Calculations on randomly placed interstitial F atoms in Al3Sc [Pm-3m] (5.8 per 100 lattice sites, atoms at rest, averaged over directions) with LDA + Kubo-Greenwood on PBEsol geometries (remark: not checked against measurements; the interstitials may not be on their most stable site) yield a residual electrical resistivity of 66.7 uOhm cm and a concentration-normalised residual resistivity of the defects of 12 μΩ cm per % of sites.